Simulation summary

orthorhombic W₄ZnB₄ in Immm; PBE; E_form -0.24 eV atom⁻¹
rhombohedral CsMnFe₃F₁₂ in R3m; r2SCAN; E_form -2.76 eV atom⁻¹